Relaxed structures from a DFT study of Li on Zn's site at the perfect screw dislocation in ZnS (F-43m)

They can include metastable forms and reference structures, such as a clean host or a free molecule. Learned potentials proposed many of the starting structures, and made any amorphous part.

The defect in the dipole's cell (LiS288Zn287, charge +1), relaxed in r2SCAN:
576
Lattice="20.1315 -18.6379 1.9058 19.5898 18.6379 -1.9058 0 0 15.2456" pbc="T T T"
Zn 27.185 9.74 -0.756
Zn 24.974 6.641 -0.669
Zn 13.946 9.66 -0.687
S 24.977 8.975 -0.617
S 13.946 11.986 -0.638
S 22.777 5.846 -0.548
Zn 18.361 6.573 -0.532
S 18.361 8.906 -0.545
Zn 20.558 9.702 -0.521
S 20.548 12.035 -0.405
Zn 16.136 12.773 -0.444
Zn 22.742 12.832 -0.441
S 16.1 15.096 -0.196
S 22.695 15.163 -0.212
Zn 18.279 15.904 -0.141
S 1.879 -0.382 0.16
Zn 4.058 0.427 0.214
Zn 37.177 0.355 0.239
Zn 25.16 -2.649 0.283
S 34.995 -0.456 0.325
Zn 11.918 -2.744 0.4
S 8.468 -0.349 0.411
S 4.029 2.752 0.444
S 29.672 -3.435 0.552
Zn 32.722 3.447 0.631
Zn 6.218 3.539 0.621
Zn 30.511 0.334 0.714
S 6.223 5.868 0.67
Zn 29.655 -5.758 0.79
S 30.53 2.677 0.833
S 32.718 5.787 0.78
Zn 8.43 6.614 0.89
Zn 28.294 6.609 1.016
Zn 10.631 9.718 0.954
Zn 9.793 -5.765 1.123
S 10.653 2.682 1.069
S 12.849 5.784 1.124
S 28.29 8.95 1.123
Zn 10.632 0.353 1.163
S 26.08 5.881 1.217
S 15.054 8.885 1.232
S 7.591 -6.558 1.3
Zn 12.862 3.446 1.273
Zn 26.096 3.546 1.294
Zn 15.054 6.553 1.28
Zn 23.868 9.733 1.31
S 9.807 -3.43 1.359
S 28.401 -0.322 1.439
S 17.285 2.682 1.446
S 19.472 5.812 1.379
Zn 21.672 6.606 1.363
S 21.669 8.941 1.377
Zn 17.252 9.671 1.359
S 23.859 12.069 1.443
Zn 31.781 -2.724 1.509
S 23.895 2.744 1.455
Zn 19.482 3.479 1.493
S 17.245 12.001 1.458
Zn 19.435 12.8 1.514
Zn 5.29 -2.665 1.63
S 15.128 -0.456 1.573
S 21.743 -0.38 1.742
Zn 17.316 0.352 1.662
Zn 23.95 0.412 1.745
S 19.392 15.128 1.743
Zn 21.575 15.936 1.724
S 19.666 -3.506 2.063
Zn 15.255 -2.762 2.078
Zn 21.855 -2.695 2.091
S 5.166 -0.358 2.102
S 38.304 -0.416 2.114
Zn 0.766 0.393 2.088
S 26.288 -3.431 2.232
Zn 19.748 -15.153 2.318
Zn 19.709 -5.833 2.293
S 13.083 -3.555 2.312
Zn 28.437 -2.54 2.265
Zn 33.84 0.309 2.282
Zn 7.336 0.45 2.319
S 17.558 -15.953 2.363
S 19.745 -12.821 2.429
Zn 21.938 -12.023 2.443
S 21.943 -9.69 2.428
Zn 17.524 -8.964 2.449
S 17.519 -6.632 2.35
S 24.138 -6.561 2.364
Zn 15.327 -12.082 2.529
Zn 24.139 -8.895 2.497
Zn 26.339 -5.765 2.481
S 31.679 -0.524 2.495
S 33.833 2.651 2.504
S 7.333 2.769 2.538
S 15.329 -9.748 2.579
Zn 13.105 -5.872 2.555
S 28.559 -9.688 2.686
S 30.764 -6.587 2.736
Zn 31.608 6.582 2.712
Zn 29.365 3.473 2.776
S 9.539 5.818 2.825
Zn 10.903 -8.921 2.86
Zn 9.536 3.482 2.93
S 29.411 5.822 2.887
S 11.738 8.916 2.889
S 10.903 -6.583 2.983
Zn 11.743 6.58 3.003
S 27.197 2.78 3.139
Zn 24.983 6.631 3.148
Zn 13.945 9.66 3.125
Zn 27.185 9.739 3.056
Zn 32.966 -5.87 3.162
Zn 6.472 -5.788 3.239
S 11.804 -0.518 3.219
S 13.968 2.653 3.21
S 16.162 5.78 3.202
S 24.978 8.968 3.198
S 13.945 11.986 3.174
Zn 16.167 3.445 3.33
S 22.781 5.844 3.264
Zn 18.361 6.572 3.278
S 18.361 8.906 3.267
Zn 20.558 9.702 3.29
S 32.95 -3.559 3.403
Zn 8.589 -2.622 3.42
Zn 13.98 0.31 3.43
Li 27.23 0.428 3.405
S 20.594 2.716 3.409
Zn 22.795 3.508 3.359
S 20.548 12.034 3.407
Zn 16.135 12.772 3.367
Zn 22.742 12.832 3.371
S 6.42 -3.449 3.487
Zn 35.116 -2.761 3.635
S 18.44 -0.416 3.598
S 25.018 -0.361 3.644
Zn 20.631 0.386 3.627
S 16.101 15.095 3.616
S 22.695 15.162 3.6
Zn 18.279 15.903 3.67
Zn 18.551 -2.734 3.947
S 16.37 -3.54 4.002
S 22.967 -3.483 4.021
S 1.879 -0.383 3.971
Zn 4.058 0.427 4.025
Zn 25.149 -2.624 4.091
S 34.999 -0.457 4.137
Zn 37.179 0.355 4.05
S 20.862 -15.918 4.211
S 20.819 -6.603 4.211
Zn 23.013 -5.804 4.249
Zn 11.917 -2.744 4.212
S 8.468 -0.349 4.222
Zn 16.436 -15.191 4.29
Zn 23.051 -15.117 4.259
Zn 18.63 -12.063 4.341
Zn 20.827 -8.934 4.327
Zn 16.408 -5.865 4.252
S 4.029 2.752 4.256
S 16.436 -12.856 4.42
S 23.049 -12.787 4.352
S 18.633 -9.729 4.353
S 25.25 -9.666 4.419
S 14.218 -6.648 4.449
S 27.454 -6.556 4.414
S 29.674 -3.436 4.355
Zn 32.712 3.435 4.439
Zn 6.218 3.539 4.432
Zn 25.245 -11.999 4.468
Zn 14.218 -8.978 4.498
S 6.223 5.868 4.481
Zn 27.454 -8.891 4.565
Zn 29.656 -5.754 4.595
Zn 30.422 0.344 4.59
S 30.506 2.672 4.639
S 32.711 5.777 4.591
S 12.013 -9.718 4.735
Zn 8.43 6.614 4.701
Zn 28.292 6.604 4.816
Zn 10.63 9.72 4.765
Zn 9.793 -5.766 4.935
S 10.653 2.682 4.88
S 12.849 5.784 4.936
S 28.289 8.945 4.934
Zn 10.632 0.353 4.974
Zn 26.107 3.514 5.037
S 26.084 5.86 5.04
S 15.054 8.885 5.043
S 7.59 -6.559 5.113
Zn 12.862 3.446 5.084
Zn 15.053 6.553 5.091
Zn 23.868 9.732 5.121
S 9.806 -3.431 5.171
S 19.472 5.811 5.19
Zn 21.671 6.606 5.172
S 21.669 8.94 5.189
Zn 17.252 9.671 5.17
Zn 31.769 -2.743 5.309
S 17.285 2.682 5.258
S 23.898 2.746 5.269
Zn 19.481 3.479 5.301
S 17.245 12.001 5.269
S 23.859 12.067 5.255
Zn 19.435 12.8 5.326
Zn 5.29 -2.665 5.442
S 15.127 -0.456 5.385
S 28.332 -0.428 5.365
Zn 17.314 0.351 5.473
Zn 23.916 0.409 5.487
Zn 21.576 15.936 5.535
S 21.724 -0.385 5.566
S 19.392 15.128 5.554
S 19.661 -3.51 5.875
Zn 15.254 -2.763 5.889
Zn 21.849 -2.702 5.891
S 5.166 -0.358 5.914
S 38.304 -0.417 5.927
Zn 0.766 0.392 5.9
S 26.292 -3.456 6.037
Zn 19.748 -15.154 6.129
Zn 19.706 -5.837 6.103
S 13.083 -3.556 6.124
Zn 28.479 -2.622 6.137
Zn 33.847 0.312 6.087
Zn 7.336 0.45 6.13
S 17.558 -15.954 6.174
S 19.743 -12.822 6.24
S 21.94 -9.693 6.24
S 17.516 -6.635 6.162
S 24.132 -6.571 6.175
Zn 15.322 -12.087 6.341
Zn 21.937 -12.026 6.255
Zn 17.521 -8.967 6.261
Zn 24.136 -8.902 6.309
Zn 26.331 -5.779 6.288
S 31.682 -0.52 6.301
S 33.831 2.653 6.314
S 7.333 2.768 6.349
S 15.326 -9.753 6.39
Zn 13.104 -5.874 6.366
S 28.559 -9.688 6.497
S 30.763 -6.585 6.547
Zn 31.602 6.574 6.521
Zn 29.391 3.471 6.585
S 9.538 5.818 6.636
Zn 10.901 -8.923 6.67
Zn 9.535 3.482 6.742
S 29.399 5.811 6.698
S 11.737 8.917 6.7
S 10.902 -6.585 6.795
Zn 11.743 6.581 6.814
Zn 13.945 9.66 6.936
Zn 27.185 9.737 6.866
Zn 32.965 -5.869 6.973
S 11.804 -0.519 7.03
S 13.968 2.653 7.021
S 27.191 2.754 6.97
S 16.162 5.78 7.013
Zn 24.979 6.63 6.954
S 24.978 8.966 7.01
S 13.945 11.987 6.985
Zn 6.472 -5.789 7.05
Zn 16.166 3.445 7.141
S 22.778 5.846 7.077
Zn 18.36 6.573 7.088
S 18.36 8.906 7.078
Zn 20.557 9.702 7.101
S 32.945 -3.555 7.211
Zn 8.588 -2.622 7.232
Zn 13.98 0.31 7.242
Zn 27.211 0.429 7.193
S 20.592 2.718 7.222
Zn 22.789 3.512 7.163
S 20.547 12.034 7.218
Zn 16.135 12.772 7.178
Zn 22.741 12.832 7.182
S 6.42 -3.449 7.299
Zn 35.115 -2.761 7.444
S 18.434 -0.417 7.413
S 25.027 -0.36 7.433
Zn 20.619 0.39 7.444
S 16.1 15.096 7.426
S 22.695 15.162 7.412
Zn 18.279 15.904 7.481
S 16.368 -3.542 7.814
S 22.97 -3.474 7.829
Zn 18.549 -2.736 7.759
S 1.88 -0.383 7.783
Zn 4.059 0.427 7.837
Zn 25.162 -2.662 7.887
S 34.995 -0.457 7.948
Zn 37.177 0.355 7.862
S 20.862 -15.919 8.022
S 20.82 -6.6 8.022
Zn 11.917 -2.745 8.024
S 8.468 -0.35 8.034
Zn 16.435 -15.19 8.1
Zn 23.051 -15.118 8.071
Zn 20.827 -8.932 8.139
Zn 16.406 -5.867 8.064
Zn 23.014 -5.801 8.058
S 4.029 2.752 8.067
S 16.434 -12.856 8.231
S 23.048 -12.788 8.163
Zn 18.629 -12.062 8.153
S 18.633 -9.728 8.164
S 25.249 -9.668 8.231
S 27.452 -6.559 8.226
S 29.675 -3.443 8.187
Zn 6.218 3.539 8.244
Zn 25.245 -12 8.28
Zn 14.215 -8.981 8.309
S 14.216 -6.651 8.26
Zn 30.494 0.342 8.344
Zn 32.719 3.442 8.25
S 6.223 5.868 8.293
Zn 27.453 -8.895 8.377
Zn 29.656 -5.769 8.412
S 32.71 5.781 8.402
S 12.009 -9.725 8.545
S 30.513 2.673 8.45
Zn 8.43 6.614 8.513
Zn 28.294 6.606 8.631
Zn 10.631 9.718 8.578
Zn 9.793 -5.767 8.746
S 10.653 2.682 8.692
S 12.848 5.784 8.747
S 28.289 8.945 8.745
Zn 10.632 0.353 8.786
S 26.085 5.86 8.848
S 7.59 -6.561 8.924
Zn 12.861 3.446 8.895
Zn 26.086 3.527 8.885
Zn 15.053 6.554 8.902
S 15.053 8.886 8.854
Zn 23.867 9.733 8.931
S 9.806 -3.432 8.982
S 19.47 5.813 9.002
Zn 21.669 6.608 8.984
S 21.668 8.941 9
Zn 17.251 9.672 8.981
Zn 31.785 -2.743 9.125
S 28.333 -0.353 9.133
S 17.284 2.683 9.069
S 23.892 2.747 9.079
Zn 19.479 3.481 9.113
S 17.244 12.002 9.08
S 23.859 12.068 9.066
Zn 19.435 12.801 9.137
S 15.126 -0.456 9.197
Zn 5.29 -2.665 9.253
Zn 17.312 0.352 9.288
Zn 23.924 0.422 9.316
Zn 21.575 15.937 9.346
S 21.739 -0.383 9.37
S 19.391 15.129 9.366
S 19.665 -3.507 9.686
Zn 15.254 -2.763 9.701
Zn 21.852 -2.701 9.706
S 5.166 -0.358 9.726
S 38.304 -0.416 9.736
Zn 0.766 0.393 9.71
Zn 19.747 -15.153 9.94
Zn 19.707 -5.835 9.915
S 13.083 -3.556 9.935
S 26.285 -3.447 9.852
Zn 28.454 -2.611 9.929
Zn 33.843 0.312 9.9
Zn 7.336 0.45 9.942
S 17.556 -15.954 9.985
S 17.517 -6.634 9.973
S 24.133 -6.566 9.986
S 19.743 -12.822 10.051
Zn 21.937 -12.025 10.066
S 21.94 -9.691 10.051
Zn 17.521 -8.966 10.072
Zn 24.137 -8.899 10.119
Zn 26.335 -5.781 10.1
S 31.671 -0.521 10.108
S 33.831 2.652 10.125
Zn 15.322 -12.085 10.152
S 15.326 -9.752 10.202
Zn 13.103 -5.874 10.177
S 7.333 2.769 10.161
S 28.559 -9.688 10.31
Zn 31.605 6.577 10.335
S 30.764 -6.586 10.363
Zn 29.4 3.475 10.402
S 9.539 5.819 10.449
Zn 10.902 -8.924 10.481
S 29.401 5.813 10.51
S 11.738 8.917 10.513
S 10.902 -6.586 10.606
Zn 9.535 3.482 10.553
Zn 11.743 6.581 10.627
Zn 13.946 9.66 10.748
Zn 27.185 9.737 10.678
Zn 32.967 -5.872 10.786
S 11.804 -0.519 10.842
S 13.967 2.653 10.833
S 27.194 2.768 10.789
S 16.161 5.781 10.824
Zn 24.978 6.632 10.767
S 24.978 8.967 10.82
S 13.945 11.987 10.798
Zn 6.472 -5.789 10.861
S 22.778 5.846 10.887
Zn 18.359 6.574 10.901
S 18.36 8.907 10.889
Zn 20.557 9.703 10.913
S 32.948 -3.558 11.026
Zn 8.589 -2.622 11.043
Zn 27.203 0.451 11.022
S 20.591 2.718 11.032
Zn 16.165 3.446 10.953
Zn 22.785 3.515 10.982
S 20.547 12.035 11.029
Zn 16.136 12.773 10.991
Zn 22.741 12.833 10.992
S 6.42 -3.45 11.11
Zn 13.979 0.311 11.054
S 18.442 -0.415 11.222
S 25.029 -0.355 11.244
S 16.099 15.096 11.24
S 22.695 15.164 11.222
Zn 35.118 -2.762 11.257
Zn 20.629 0.39 11.255
Zn 18.278 15.904 11.293
S 16.371 -3.54 11.625
S 22.972 -3.471 11.643
Zn 18.551 -2.734 11.571
S 1.879 -0.382 11.594
Zn 4.058 0.428 11.648
Zn 25.16 -2.659 11.712
Zn 37.18 0.356 11.671
S 20.862 -15.918 11.833
S 20.822 -6.598 11.834
Zn 11.917 -2.745 11.835
S 34.997 -0.456 11.755
S 8.468 -0.35 11.845
Zn 16.436 -15.19 11.912
Zn 23.051 -15.117 11.882
Zn 20.828 -8.931 11.95
Zn 16.407 -5.866 11.876
Zn 23.016 -5.8 11.871
S 4.029 2.753 11.878
S 16.434 -12.855 12.042
S 23.049 -12.786 11.974
Zn 18.63 -12.061 11.964
S 18.634 -9.727 11.975
S 25.25 -9.665 12.042
S 27.453 -6.554 12.039
S 29.67 -3.427 11.988
Zn 25.245 -11.998 12.091
Zn 14.216 -8.98 12.121
S 14.217 -6.649 12.072
Zn 32.725 3.445 12.064
Zn 6.218 3.54 12.055
S 6.223 5.869 12.105
Zn 27.454 -8.891 12.188
Zn 29.655 -5.756 12.221
Zn 30.495 0.354 12.165
S 32.713 5.784 12.214
S 30.519 2.681 12.265
Zn 8.43 6.616 12.325
S 12.01 -9.723 12.357
Zn 28.295 6.607 12.448
Zn 10.63 9.721 12.388
S 10.653 2.682 12.503
Zn 9.793 -5.767 12.557
Zn 10.632 0.353 12.597
S 12.849 5.784 12.559
S 28.29 8.946 12.557
S 7.59 -6.56 12.735
Zn 12.862 3.446 12.707
Zn 26.087 3.536 12.712
S 26.084 5.866 12.659
Zn 15.054 6.553 12.715
S 15.054 8.885 12.666
Zn 23.866 9.736 12.74
S 9.807 -3.432 12.794
S 19.47 5.813 12.812
Zn 21.668 6.608 12.796
S 21.668 8.942 12.811
Zn 17.252 9.671 12.794
Zn 31.787 -2.74 12.936
S 28.337 -0.346 12.916
S 17.284 2.683 12.88
S 23.893 2.75 12.891
Zn 19.479 3.481 12.926
S 17.245 12.002 12.892
S 23.859 12.07 12.876
Zn 19.436 12.801 12.949
S 15.128 -0.456 13.008
Zn 5.29 -2.665 13.064
Zn 17.315 0.352 13.097
Zn 23.93 0.427 13.142
S 21.745 -0.38 13.181
S 19.392 15.128 13.177
Zn 21.576 15.936 13.158
S 19.666 -3.506 13.498
Zn 15.255 -2.762 13.512
Zn 21.853 -2.699 13.522
S 5.166 -0.357 13.537
S 38.303 -0.416 13.549
Zn 0.765 0.393 13.522
Zn 19.709 -5.833 13.727
S 13.083 -3.555 13.746
S 26.29 -3.438 13.666
Zn 33.854 0.315 13.709
S 17.558 -15.953 13.796
Zn 19.749 -15.152 13.751
S 17.519 -6.632 13.785
S 24.135 -6.562 13.799
Zn 28.465 -2.606 13.752
Zn 7.336 0.45 13.753
S 19.744 -12.82 13.862
Zn 21.938 -12.023 13.877
S 21.942 -9.689 13.862
Zn 17.523 -8.964 13.884
Zn 24.138 -8.896 13.931
Zn 26.336 -5.773 13.913
S 31.686 -0.521 13.908
S 33.836 2.655 13.937
Zn 15.324 -12.083 13.964
S 15.327 -9.75 14.013
Zn 13.104 -5.873 13.989
S 7.333 2.769 13.972
S 28.559 -9.686 14.121
Zn 31.605 6.578 14.149
S 30.762 -6.582 14.171
Zn 29.402 3.473 14.227
Zn 10.902 -8.922 14.293
S 9.539 5.819 14.259
S 29.403 5.814 14.324
S 11.738 8.917 14.323
S 10.902 -6.584 14.417
Zn 9.536 3.482 14.364
Zn 11.743 6.581 14.438
Zn 32.966 -5.868 14.599
S 13.968 2.653 14.644
S 27.196 2.77 14.6
S 16.162 5.78 14.636
Zn 6.472 -5.788 14.672
S 11.805 -0.518 14.653
S 32.944 -3.556 14.841
S 20.591 2.718 14.842
Zn 16.167 3.446 14.765
Zn 22.788 3.513 14.802
S 6.42 -3.449 14.921
Zn 8.589 -2.622 14.854
Zn 13.98 0.311 14.865
Zn 27.222 0.448 14.85
S 18.441 -0.415 15.031
Zn 35.114 -2.76 15.07
S 25.037 -0.347 15.061
Zn 20.63 0.39 15.067
S 16.371 -3.539 15.436
Zn 18.552 -2.733 15.383
S 22.973 -3.468 15.455
S 20.862 -15.918 15.645
S 20.824 -6.596 15.645
Zn 16.439 -15.188 15.724
Zn 23.051 -15.117 15.693
Zn 16.408 -5.865 15.687
Zn 23.018 -5.796 15.685
S 23.049 -12.786 15.785
Zn 18.632 -12.06 15.775
S 18.636 -9.726 15.787
Zn 20.83 -8.929 15.762
S 16.437 -12.854 15.853
Zn 25.245 -11.997 15.902
S 25.25 -9.664 15.853
Zn 14.217 -8.978 15.932
S 14.218 -6.648 15.883
S 27.452 -6.552 15.851
Zn 27.453 -8.889 16
S 12.011 -9.721 16.169
